bare W(110) surface, surface W atom (bonded to 2 H and 10 W, and to S of the adsorbate; 0.1 Å above the adsorbate-free surface's top heavy atom) beside reacted H2S (split into S (on W) and 2 × H (on W)), coverage 0.88 per nm² by r²SCAN+rVV10 (remark: other products may be lower) => bond length W-H 2.02 Å, shortest bond length W-W 2.75 Å, longest bond length W-W 3.19 Å, bond length W-S (to the adsorbate) 2.61 Å